DFT results

monoclinic H2MnPCO6 (C2/m), substitutional Pt impurity at the Mn site, 1 in 4 by PBEsol+U => total spin moment per cell 17 Bohr magnetons, largest on-site spin moment 4.706 Bohr magnetons
monoclinic ZrTi4 (C2/m), substitutional Sc impurity at the Ti site, 1 in 24 by HSE12 => N(E) within ~0.4 eV of EF 0.851 states/eV per atom
orthorhombic NbPtSi (Pnma), (110) slab, 9.8 Å film by MACE-MPA-0 (machine-learned potential) => surface energy γ 2.0 J/m2
tetragonal In4GaAsSb4 (I-4m2), (100) slab, 6.7 Å film by BEEF-vdW (remark: doubtful: it includes the strain energy of another functional's geometry) => surface energy γ 0.4 J/m2
rhombohedral Pb2STe (R3m), (11-20) slab, 10.6 Å film by LDA => EA 3.9 eV
Sc3CP (Cmcm), (110) surface, 6.6 Å film by PBEsol => surface energy γ 1.8 J/m2
orthorhombic copper germanium selenide (Cmc21), substitutional S impurity at the Se site (next to 3 Cu and 1 Ge), 1 in 18 by HSE12 => computed widest DOS gap near the Fermi level EF 1.162 eV, computed energy of the lowest unoccupied state relative to the highest occupied state 1.162 eV; vs expt.: undoped Cu2GeSe3 (tetragonal): band gap = 0.79 eV (77 K, photoconductivity)
trigonal W2MoSiC4 (P3m1), substitutional Ge impurity at the C site (next to 3 Mo and 1 W), 1 in 16 by r2SCAN => cell parameter a 3.148 Å, c lattice constant 11.64 Å, doped-site bond distance d_avg, averaged over the 4 nearest neighbours 2.522 Å, lattice volume change on a per-atom basis 3.009 %
tetragonal DyAgAu4 (I-4m2) by PBEsol => net spin moment 0.8 μ_B/atom
rhombohedral elemental rhodium (R-3m), (0001) slab, 13.1 Å film by r2SCAN+SOC => electron work function 5.1 eV; vs expt.: Rh (fcc, Fm-3m): work function = 4.9 eV
AgCu8In3 (Cm), neutral In vacancy (next to 1 Ag, 12 Cu and 3 In), 36-atom cell, from the pure elements by PBEsol => formation energy E_f 1.2 eV
MgCdZnSe3 (P3m1), As substituting for Se (next to 1 Cd and 3 Mg), 1 in 12 by HSE06 => computed widest DOS gap near the Fermi level EF 1.502 eV, computed energy of the lowest unoccupied state relative to the highest occupied state 0.000 eV, total spin moment per cell 1 Bohr magnetons, largest on-site spin moment 0.318 Bohr magnetons
orthorhombic SnGeO4 (Cmmm), substitutional B impurity at the Ge site, 1 in 8 by PBEsol => substitutional energy 2.5 eV
tetragonal NbAlC (P4/nmm), neutral C monovacancy, 48-atom cell by PBEsol+DMFT => largest long-lived d-shell local moment in the paramagnetic state 0.094 Bohr magnetons, maximum short-time (τ = 0) d-shell moment 1.710 Bohr magnetons
hexagonal nickel polonide (P63/mmc), (10-10) slab, 7.2 Å film by PBEsol => electron work function 4.2 eV
tetragonal Sr2MgPd3Ge4 (P-4m2) by AM05 => N(E) within ~0.4 eV of EF 0.487 states/eV per atom